DFT results

* Si dangling bond with three N back-bonds plus an added O atom near the interface between Si₃N₄ and the polar faces of GaN, interface 2 between GaN (N face, (0001̄)) and amorphous Si₃N₄, 1.0 Å into the Si₃N₄: HISS (remark: one site in one model; the site was built around H, so may be tight; a lower structure may be missing; the passivant also bonds to other atoms; its rebonding leaves an atom further out short of a bond; not checked against measurements) binding energy with respect to atomic O (positive = exothermic binding), q = +1 → +1 5.36 eV, O binding energy E_b (free-atom reference, E_F at the GaN VBM, positive = bound) 5.36 eV, binding energy relative to an isolated O atom with the Fermi level at midgap of GaN (positive = bound) 5.36 eV